Calculated properties

decomposition of adsorbed Ir(CH$_{2}$CH)(C$_{2}$H$_{4}$) to adsorbed Ir(CH$_{2}$CH) and adsorbed C$_{2}$H$_{4}$ on the Ir(100) surface by optB88-vdW//rev-vdW-DF2 (remark: this method puts whole depositions too far uphill) → reaction energy with each species adsorbed separately 0.26 eV
amorphous GeSe2, reaction Se-Se + CH3OH → Se-OCH3 + H-Se of one molecule with one Se-Se bond, at one 2.35 Å bond picked as typical, with the attacked Se bonded to 1 Se and 1 Ge, and the leaving Se to 1 Se and 1 Ge at an angle of 97° to the bond by r2SCAN on r2SCAN+rVV10 geometries (remark: the same calculation in r2SCAN+rVV10 missed its lab check on reaction energies; a learned potential made the glass; includes a lasting rearrangement of the glass) → ΔE$_{r}$ with respect to the isolated gas molecule and the empty glass host (exothermic if < 0) 1.60 eV
amorphous phase of LaAlO$_{3}$, reaction Al-O + HF → Al-F + H-O of one molecule with one Al-O bond, mean from a sample of 2 typical bonds by PBE0-D3(BJ) on r2SCAN+rVV10 geometries (remark: the same calculation in r2SCAN+rVV10 missed its lab check on reaction energies; a learned potential made the glass; the search is unsure in glasses with a metal; many such bonds gave no path; at some sites the attacked bond doesn't fully break; at some sites it includes a lasting rearrangement of the glass) → ΔE$_{r}$ with respect to the isolated gas molecule and the empty glass host (exothermic if < 0) -0.38 eV
surface reaction cyclo[C(CCH$_{3}$)CHCHCHCH](ads) → cyclo[C(CCH$_{2}$)CHCHCHCH](ads) + H(ads) on CoSi$_{2}$(110) with mixed Co/Si termination by optB88-vdW//rev-vdW-DF2 (remark: not checked against measurements; the surface itself rearranges) → reaction energy with each species adsorbed separately 0.68 eV
HCN(ads) → CH(ads) + N(ads) on Al-terminated NiAl(100) by rev-vdW-DF2 (remark: not checked against measurements) → reaction energy with each species adsorbed separately -0.78 eV
amorphous SiO2 with 4.1 OH per nm², reaction O-H* + O-Al(acac)2* → (O)2Al(acac)* + Hacac (later ligand exchange; following O-H* + Al(acac)3 → O-Al(acac)2* + Hacac; the grafted Al is bonded to one O of the surface), 1.45 nm² cell by HSE06-D3(BJ)//r2SCAN+rVV10 (remark: not checked against measurements; may be largely strain; one patch of a glass that a learned potential made) → ΔE$_{rxn}$ (to separated products) 1.85 eV, ΔE$_{rxn}$ to the adsorbed products, prior to product desorption 1.13 eV, energy cost of releasing the product molecule from the surface into the gas phase 0.72 eV
chlorine-terminated m-HfO$_{2}$($\bar{1}$11) with a Cl surface density of 9.2 nm⁻², ligand transfer Cl* + Al(CH3)3 → CH3* + AlCl(CH3)2, which hands CH3 to a top Hf atom (originally bonded to 4 O and 3 Cl), 1.31 nm^2 surface supercell by HSE06-D3(BJ)//r2SCAN+rVV10 (remark: not checked against measurements; a far lower form of the product probably exists; includes the strain of a crowded layer) → energy of reaction between the separated reactants and the separated products 0.31 eV, energy change from the separated reactants to the products as adsorbed, desorption not included -0.27 eV, reaction energy of the product desorption step 0.57 eV
Si(111) with a monolayer of H (one on each outermost Si atom), etch step (*Si)3SiH + Br(g) → (*Si)3Si• + HBr(g) (Br• taking H), supercell cross-section 1.15 nm² by rev-vdW-DF2//r2SCAN+rVV10 (remark: not checked against measurements; the product is barely a minimum; without the halogen atom's spin-orbit coupling) → energy of reaction from infinitely separated reactants to surface-bound products prior to desorption -0.87 eV
elementary step *Si$_{3}$H$_{8}$ → *SiH$_{3}$SiH$_{2}$SiH$_{2}$ + *H on Si-terminated C54-TiSi$_{2}$(111) in the presence of 4.4 preadsorbed CH$_{3}$CH(CH$_{3}$)O per nm², cell cross-section 1.36 nm^2 by r2SCAN+rVV10//rev-vdW-DF2 (remark: not checked against measurements; the surface itself rearranges; the layer rearranges into a lower form than its reference; an adsorbed state may be short-lived; it may split as it lands; the layer rearranges into a higher form than its reference, and a lower one may exist; the layer has a lower arrangement that the search missed; the search may have missed a lower arrangement of the layer) → reaction energy with each species adsorbed separately 0.32 eV
AlHCl(ads) → AlCl(ads) + H(ads) on Al-terminated D023-ZrAl$_{3}$(110) by optB88-vdW//rev-vdW-DF2 (remark: this method puts whole depositions too far uphill) → reaction energy with each species adsorbed separately 0.14 eV
the reaction SiH4* → SiH3* + H* on Si-terminated Mo3Si(110) precovered with 8.9 Si per nm², 1.35 nm² cell by rev-vdW-DF2 (remark: not checked against measurements) → reaction energy with each species adsorbed separately -0.86 eV
adsorbate-free InAs(110), etch step (*As)2(*AsH)InBr → the surface without it + InBr(g) (InBr leaving; once the site has reacted with 1 HBr), 1.57 nm^2 surface supercell by HSE06-D3(BJ)//r2SCAN+rVV10 (remark: not checked against measurements) → E$_{rxn}$ to the isolated products 2.98 eV
reaction COOH* → CO* + OH* on Al/Cu-terminated θ-CuAl$_{2}$(101) by RPBE//rev-vdW-DF2 (remark: not checked against measurements) → reaction energy with each species adsorbed separately -0.22 eV
otherwise clean AlN(10-10), reaction In(CH3)2* + H* → InCH3* + CH4(g) (elimination from an adsorbed fragment; the group's CH3 leaves with the other site's H) at two bonded surface atoms (Al-H and N-In(CH3)2), 1.23 nm² cell by HSE06-D3(BJ)//r2SCAN+rVV10 (remark: not checked against measurements; other bonds change too; the surface rearranged as it relaxed) → ΔE$_{rxn}$ (to separated products) -0.35 eV, ΔE$_{rxn}$ to the adsorbed products, prior to product desorption -0.79 eV, energy cost of releasing the product molecule from the surface into the gas phase 0.44 eV
a-C:H with 36 at.% H (modeled as C$_{96}$H$_{54}$), reaction C=C + HBr → C(Br)-CH of one molecule with one C=C bond, at one 1.34 Å bond picked for a low transition state, with the attacked C bonded to 3 C, and the double bond's other C to 1 H and 2 C at angles of 119° and 126° to the bond by PBE0-D3(BJ) on r2SCAN+rVV10 geometries (remark: the same calculation in r2SCAN+rVV10 missed its lab check on reaction energies; the glass is a bond-switching model) → ΔE$_{r}$ with respect to the isolated gas molecule and the empty glass host (exothermic if < 0) -0.61 eV
reaction HfH(cyclo[CCHCHCHCH])Cl* → HfH(cyclo[CCHCHCHCH])* + Cl* on Hf/N-terminated HfN(100) by r2SCAN+rVV10//rev-vdW-DF2 (remark: this method puts whole depositions too far uphill) → reaction energy with each species adsorbed separately 0.59 eV